| Crystal | Symmetry | expt. | Method | Remark | Result |
|---|---|---|---|---|---|
| hexagonal lanthanum(0001) on top of zircon-type hafnium silicate (101) | - | - | r2SCAN+rVV10 | this method failed a lab check: work of separation | W_sep 1.74 J/m2 |
| Al0.25Ga0.75As/In0.375Ga0.625As on GaAs(001) | - | - | HSE06+SOC | - | conduction band offset Ec(second layer) − Ec(first layer) -0.508 eV; valence band offset Ev(first layer) − Ev(second layer) -0.292 eV; theoretical bandgap of the first layer 1.62 eV; theoretical bandgap of the second layer 0.823 eV |
| tetragonal iron platinum (100) on a monoclinic lanthanum tantalate (001) substrate | - | - | r2SCAN+rVV10 with HSE06 band edges | this method failed a lab check: a barrier's change between two metals on one substrate | Schottky barrier to the conduction band 0.529 eV; Schottky barrier to the valence band 4.47 eV |
| nickel(111) on a niobium pentoxide (100) substrate | - | - | r2SCAN+rVV10 | - | interfacial distance 1.77 Å |
| hexagonal strontium(0001) on a tetragonal barium tungstate (101) substrate | - | - | r2SCAN+rVV10 with HSE06 band edges | this method failed a lab check: a barrier's change between two metals on one substrate | Schottky barrier to the conduction band 0.794 eV; Schottky barrier to the valence band 5.42 eV |
| orthorhombic Ti9Se2(010) on top of monoclinic lutetium tantalate (11-1) | - | - | r2SCAN+rVV10 | - | shortest interatomic distance across the interface 2.00 Å; interface dipole potential step ΔV 0.181 eV |
| fcc thorium(100) on top of fcc copper(100), lattice match 3 | - | - | r2SCAN+rVV10 | - | W_sep 2.86 J/m2; shortest interatomic distance across the interface 2.78 Å; CPD -1.01 eV |
| TiN(001) on ThO2(111) (fluorite structure) | - | - | r2SCAN+rVV10 with HSE06 band edges | - | Schottky barrier to the conduction band 1.64 eV |
| P63mc GaN(11-20) on I4/mcm Ba3SiO5(110) | - | - | r2SCAN+rVV10 with HSE06 band edges | - | valence band offset Ev(film) − Ev(substrate) 0.622 eV; conduction band offset Ec(film) − Ec(substrate) -1.12 eV |
| tetragonal barium peroxide (001) on top of emplectite BiCuS2(001) | - | - | r2SCAN+rVV10 | - | W_sep 0.362 J/m2; shortest interatomic distance across the interface 3.07 Å; interface dipole potential step ΔV -0.272 eV |
| Fm-3m Cu(100) on P42/mnm CoF2(100) | - | - | r2SCAN+rVV10 | this method failed a lab check: work of separation | W_sep 0.847 J/m2 |
| hexagonal copper(II) sulfide (0001) on top of cubic hafnium nitride (100) | - | - | r2SCAN+rVV10 | - | W_sep 3.43 J/m2; shortest interatomic distance across the interface 2.42 Å; CPD 1.58 eV |
| cubic lithium selenide (110) on top of cubic Sc4C3(110) | - | - | r2SCAN+rVV10 | - | shortest interatomic distance across the interface 2.04 Å |
| cubic calcium sulfide (100)/tetragonal Si3Ge(110) [diamond structure (100)] heterointerface | - | - | r2SCAN+rVV10 with HSE06 band edges | - | valence band offset Ev(film) − Ev(substrate) -2.31 eV; conduction band offset Ec(film) − Ec(substrate) 0.261 eV |
| I-42m Cu2ZnGeSe4(001) on F-43m GaAs(110), fit 2 | - | - | r2SCAN+rVV10 with HSE06 band edges | - | valence band offset Ev(film) − Ev(substrate) 0.0283 eV; conduction band offset Ec(film) − Ec(substrate) -0.482 eV |
| tetragonal zirconia(001) on top of cubic lead titanate (100) | - | - | r2SCAN+rVV10 | - | W_sep 1.37 J/m2; shortest interatomic distance across the interface 1.93 Å; interface dipole potential step ΔV 0.814 eV |
| Fm-3m Ag(110) on P21/m HfS3(001) | - | - | r2SCAN+rVV10 with HSE06 band edges | this method failed a lab check: a barrier's change between two metals on one substrate | Schottky barrier to the conduction band 0.199 eV; Schottky barrier to the valence band 1.74 eV |
| R-3m SnSb2Te4(0001) on P-6m2 GaSe(0001) | - | - | r2SCAN+rVV10 | - | W_sep 0.217 J/m2; shortest interatomic distance across the interface 3.71 Å; interface dipole potential step ΔV 0.0205 eV |
| F-43m GaAs(110) on Pm-3m TlCl(110) | - | - | r2SCAN+rVV10 with HSE06 band edges | - | valence band offset Ev(film) − Ev(substrate) 2.22 eV; conduction band offset Ec(film) − Ec(substrate) 1.26 eV |
| antimonene/WSTe bilayer | - | - | r2SCAN+rVV10 with HSE06 band edges | this method failed a lab check: barrier for holes | valence band offset Ev(bottom layer) − Ev(top layer) 0.177 eV |
| I-4 ZnAl2Te4(100) on F-43m ZnS(100) | - | - | r2SCAN+rVV10 with HSE06 band edges | - | valence band offset Ev(film) − Ev(substrate) 1.33 eV; conduction band offset Ec(film) − Ec(substrate) 0.118 eV |
| a-ZrO2–Ga3Al interface | - | - | r2SCAN with HSE06 band edges | a learned potential made the glass; doubtful | Schottky barrier to the valence band 4.12 eV |
| Cd4Te2SeS | #121 | - | HSE06 with spin-orbit coupling where it matters, at 300 K | - | density of states effective mass of holes calculated with the HSE06 hybrid functional 0.41 m0 |
| ZrSi2 | Cmcm | Young's modulus 262.82 GPa (293 K) | r²SCAN | - | shear modulus G 101 GPa; Young modulus 240 GPa |
| cubic thorium mononitride (100) on top of hexagonal boron nitride (0001) | - | - | r2SCAN+rVV10 | this method failed a lab check: work of separation | W_sep 0.596 J/m2 |
| I41md TaAs(101) on I41/amd YVO4(100) | - | - | r2SCAN+rVV10 | - | shortest interatomic distance across the interface 2.02 Å; interface dipole potential step ΔV -0.0896 eV |
| tetragonal cobalt distannide (100) on top of cubic hafnium oxide (111) | - | - | r2SCAN+rVV10 | - | shortest interatomic distance across the interface 2.19 Å; interface dipole potential step ΔV 0.140 eV |
| Fm-3m Ag(111) on Fm-3m BaF2(111) | - | - | r2SCAN+rVV10 | this method failed a lab check: work of separation | W_sep 0.425 J/m2 |
| orthorhombic scandium(III) sulfide (001)/tetragonal mercuric iodide (001) heterointerface | - | - | r2SCAN+rVV10 with HSE06 band edges | - | valence band offset Ev(film) − Ev(substrate) 0.576 eV; conduction band offset Ec(film) − Ec(substrate) 0.738 eV |
| Immm Nb3B4(001) on Pnma SnSe(100) | - | - | r2SCAN+rVV10 | - | shortest interatomic distance across the interface 2.69 Å; interface dipole potential step ΔV 0.591 eV |
| fcc aluminum(110) on top of rutile ruthenium dioxide (110), lattice match 3 | - | - | r2SCAN+rVV10 | - | W_sep 3.17 J/m2; shortest interatomic distance across the interface 1.74 Å; CPD -1.35 eV |
| zirconium diselenide/PtSeS bilayer | - | - | r2SCAN+rVV10 | - | binding energy Eb 14.5 meV/Å^2; interlayer distance 3.34 Å; potential step due to the interface dipole -0.0210 eV |